| Crystal | System | Theory | Remark | Shortest interfacial Ti-Ni bond, adsorbate Ti to substrate Ni [angstrom] |
|---|---|---|---|---|
| adsorbed TiI4 on clean NiAl(110) | adsorbed as the whole molecule, 1.08 per square nanometre | rev-vdW-DF2 | at best metastable, as a reacted form is lower in r2SCAN+rVV10 | 2.29 |